Formula	Symmetry	Case	Functional	Remark	Result
reaction of Ti(CH₃)Cl₃ with N₂H₄ to form Ti(NH₂NH)Cl₃ and CH₄ in the gas phase	-	-	transition-state theory with Eckart tunneling on PBE0-D3(BJ)//ωB97X-D3(BJ)	the same calculation in ωB97M-V missed its lab check on rates	base-10 logarithm of the limiting high-pressure rate constant k∞ in cm³ molecule⁻¹ s⁻¹ at 100 °C -16.9; base-10 logarithm of the limiting high-pressure rate constant k∞ in cm³ molecule⁻¹ s⁻¹ at 200 °C -16.5; base-10 logarithm of the limiting high-pressure rate constant k∞ in cm³ molecule⁻¹ s⁻¹ at 300 °C -16.2; base-10 logarithm of the limiting high-pressure rate constant k∞ in cm³ molecule⁻¹ s⁻¹ at 400 °C -16.0
the gas-phase insertion MoI4 + SiH2 → Mo(SiH2I)I3	-	-	r2SCAN-D4//ωB97X-D3(BJ)	the same calculation in ωB97M-V missed its lab check on transition metals' reaction enthalpies; the bond is only partly broken in the product	reaction enthalpy ΔHr (298 K) -215.6 kJ mol⁻¹
Ag at the Σ3 (112)[1-10] symmetric tilt grain boundary (coherent twin) in bcc W	-	substituting for W, 2.71 solute atoms per nm²	r2SCAN + Landauer transport	this method missed its lab check on pure metals' clean boundaries; may not be converged	RA_doped − RA_clean 0.33 fΩ m²; areal resistance 1.33 fΩ m²; ⟨R⟩, average electron reflection probability 52.6 %; Landauer G/A 0.3968 ×10¹⁵ S/m²
cubic gold dialuminide	Fm3̄m	vacancy-mediated Cu diffusion, Al sublattice, paired with V_Al, rich limits at the elemental references or the onset of spontaneous vacancy formation, other compounds not considered	optB86b-vdW on r2SCAN geometries	the same calculation in r2SCAN missed its lab check; an upper bound; diffusion in real samples may be far faster	Au-rich activation energy for diffusion via equilibrium vacancies 1.96 eV; Al-rich activation energy for diffusion via equilibrium vacancies 2.62 eV
hexagonal niobium disilicide	P6₂22	vacancy-mediated Au diffusion, replacing silicon, with a silicon-site vacancy as its partner	DFT (r2SCAN)	-	QTAIM charge of Au in the ground-state configuration -0.91 e; local magnetic moment on Au in the most stable configuration 0 μB; ground-state relaxation volume 5.2 Å^3; closest Au-Si contact in the lowest-energy structure 2.65 Å; closest Au-Nb contact in the lowest-energy structure 2.69 Å
adsorbed CF₂ on bare Ru(101̄0)	-	1.09 intact molecules per nm²	vdW-DF2	the same calculation in r2SCAN+rVV10 missed its lab check; at best metastable, as a reacted form is lower in r2SCAN+rVV10	electronic adsorption energy ΔE_ads, exothermic negative -2.14 eV
quartz (silicon(IV) oxide)	P3₂21	Al-S pair (AlSi–SO), charge +3, C1 symmetry, atom: the defect's S, with 2 O as neighbours	DFT (r2SCAN)	the structure may be metastable in r2SCAN	largest wavenumber from the one-atom partial Hessian (rest of the lattice frozen) 570 cm-1; Einstein wavenumber along the intermediate principal axis (all other atoms fixed) 372 cm-1; ν̃_E (softest axis, all other atoms fixed) 282 cm-1
diffusive transport of hafnium in the bulk of copper	-	-	RPBE	the same calculation in r2SCAN missed its lab check	activation energy for migration of the Hf–vacancy pair on Cu sites 0.58 eV
the transition state of the gas-phase protolysis Mo(CH2CHCH2)4 + HCOOH → Mo(CH2CHCH2)3(HCOO) + CH3CHCH2	-	singlet path	ωB97X-D3(BJ)	-	r_H–C (forming bond) 1.42 Å; MBO of the forming H–C bond 0.36
luzonite Ga₀.₇₅Al₀.₂₅As	-	substitutional C on the Ga site (CGa), ordered alloy	r2SCAN with HSE06 band edges	this method missed its lab check	maximum stable charge state 1 e; lowest stable defect charge state -1 e
amorphous Ga-Zn oxide (Ga:Zn = 1:2)	-	Ga atom (bonded to 5 O; 3.39 Å from the defect) at an O vacancy holding two H (charge 0; as two H on metals; the missing O was bonded to 2 Ga and 1 Zn; nearest metals Zn at 1.7 Å, Ga at 2.3 Å, Ga at 2.3 Å, Zn at 3.4 Å and Ga at 3.4 Å)	HSE06 on r2SCAN geometries	such values missed their lab check; a learned potential made the glass	gallium-71 quadrupolar coupling C_Q -17.6 MHz
gas-phase ion-pair formation e⁻ + Nb(NMe2) → Nb⁻ + NMe2⁺ (rearranged) + e⁻	-	-	B2GP-PLYP-D3(BJ)//ωB97X-D3(BJ)	not checked against measurements; an atom's spin-orbit lowering may be too small	thermodynamic threshold energy at 0 K 8.63 eV